| formula | space group | case | method | ΔE$_{f}$ [eV] |
|---|---|---|---|---|
| Ho6HfTa5N12 | P-62m | neutral N vacancy, N-rich | DFT (r2SCAN) | 4.0 |
| InY$_{3}$O$_{6}$ | R$\bar{3}$ | neutral vacant O site (Vac$_\text{O}$), O-rich growth conditions | r2SCANh | 5.7 |
| ThCu$_{2}$K$_{2}$S$_{4}$ | C2/m | neutral vacant Cu site (Vac$_\text{Cu}$), Cu-rich growth conditions | DFT (r2SCAN) | 0.7 |
| Ti$_{8}$GaN$_{4}$ | I4/m | neutral vacant N site (Vac$_\text{N}$), N-rich growth conditions | DFT (r2SCAN) | 4.4 |
| Al$_{4}$Hf$_{3}$C$_{6}$ | R$\bar{3}$m | neutral vacant C site (Vac$_\text{C}$), C-rich growth conditions | DFT (r2SCAN) | 0.1 |
| TiAlN$_{2}$ | P4/mmm | neutral vacant Al site (Vac$_\text{Al}$), Al-rich growth conditions | DFT (r2SCAN) | -0.8 |
| Li2VSiO5 | P4/nmm | neutral Si vacancy, Si-rich | r2SCAN+U | 7.9 |
| Fe5Pt3 | Cmmm | neutral Fe vacancy, Fe-rich | DFT (r2SCAN) | 1.5 |
| triple perovskite barium cobalt niobate | - | neutral vacant O site (Vac$_\text{O}$), O-rich growth conditions | DFT (r2SCAN) | 5.3 |
| Ca$_{7}$Ge$_{3}$N$_{2}$ | I4/mmm | neutral vacant N site (Vac$_\text{N}$), N-rich growth conditions | DFT (r2SCAN) | 1.1 |
| Bi$_{12}$YO$_{20}$ | I23 | neutral vacant O site (Vac$_\text{O}$), O-rich growth conditions | DFT (r2SCAN) | -0.5 |
| gamma-magnesium orthogermanate | - | neutral vacant O site (Vac$_\text{O}$), O-rich growth conditions | hybrid DFT (HSE06) | 4.8 |
| VMg$_{4}$O$_{5}$ | I4/m | neutral vacant vanadium site (Va$_\text{V}$), V-rich growth conditions | r2SCAN+U | 1.1 |
| Ca3Ga2O6 | I4/mmm | neutral O vacancy, O-rich | DFT (r2SCAN) | 4.6 |
| GaIn$_{3}$O$_{6}$ | Ia$\bar{3}$ | neutral vacant Ga site (Vac$_\text{Ga}$), Ga-rich growth conditions | DFT (r2SCAN) | 9.5 |
| Hg$_{2}$GeSe$_{4}$ | I$\bar{4}$ | neutral vacant Se site (Vac$_\text{Se}$), Se-rich growth conditions | r2SCANh | 1.6 |